r2SCAN gives V2RhC (space group P63/mmc) a V/N of 11 Å3/atom.
PBEsol gives a Ga-on-Ir substitution (Ga_Ir) (site 1 of 2) in NbIr (space group Pmma) (1 in 12) (remark: doubtful: the average over energy may be far from the value at the Fermi level itself, and can even change the other way) an electronic density of states near the Fermi level (within about 0.4 eV) of 0.797 states/eV per atom.
r2SCAN predicts that a K-on-Ba substitution (K_Ba) in BaAgAsTe3 (space group P21/m) (1 in 4) has a unit cell dimension a of 9.107 Å, a lattice parameter b of 4.384 Å, a unit cell dimension c of 10.05 Å, an average distance from the impurity site to the 10 nearest atoms of 3.683 Å and a volumetric strain based on volume per atom of 1.633 %.
PBEsol gives a Ba-on-K substitution (Ba_K) in KFeFCl2 (space group P4/mmm) (1 in 6) (remark: doubtful) a net magnetic moment of the simulation cell (spin only) of 0.000 μ_B and a maximum atom-resolved spin moment of 3.217 μ_B.
r2SCAN+rVV10 gives a Re-on-Hf substitution (Re_Hf) in HfGeO4 (hafnium germanate) (space group I41/a) (1 in 10) (remark: doubtful) a theoretical largest energy gap near the Fermi level of 2.310 eV.
PBEsol predicts that a (110) slab of Rh4Co (space group I4/m) (4.2 Å film) has a surface formation energy of 3.0 J/m2.
PBEsol gives a (110) slab of Au3Cu2Ge (space group P4/mmm) (4.4 Å film) a surface formation energy of 1.1 J/m2.
LDA predicts that InS2 (space group C2/m) has a V/N of 22 Å3/atom.
HSE06 gives a (110) slab of VRhNiZn (space group P4mm) (7.7 Å film) a theoretical bandgap of 0.0 eV.
MACE-MPA-0 (machine-learned potential) predicts that a Nb-on-Pt substitution (Nb_Pt) in cooperite (platinum(II) sulfide) (1 in 16) has an energy of substitution of 0.0 eV.
MVS gives a (10-10) slab of RhAl2 (space group P-62m) (18.4 Å film) a work function φ of 4.6 eV.
TM predicts that a neutral Mg-site vacancy (V_Mg) (site 2 of 3) in ordered Mg0.375Cd0.625Te (space group Pm) (32-atom cell) (remark: doubtful: a missing or small moment may come from starting with too little spin, or none) has a theoretical largest energy gap near the Fermi level of 1.368 eV and a theoretical electronic gap between occupied and empty levels of 0.000 eV.
DD-r2SCANH gives bridgmanite (magnesium metasilicate) (space group Pnma) a theoretical largest energy gap near the Fermi level of 10.07 eV and a theoretical electronic gap between occupied and empty levels of 10.07 eV. When MgSiO3 (enstatite, Pbca) is measured, the band gap is 8.8 eV (300 K, normal-incidence specular reflectance).
DD-r2SCANH predicts that In5GaSe4S2 (space group P3m1) has a theoretical largest energy gap near the Fermi level of 1.603 eV and a theoretical electronic gap between occupied and empty levels of 1.603 eV.
SevenNet-0 (machine-learned potential) gives BeHg3Te2S2 (space group Cmm2) a V/N of 28 Å3/atom.
SG4 predicts that MgPd5Al2 (space group Fmmm) has an electronic density of states near the Fermi level (within about 0.4 eV) of 0.350 states/eV per atom.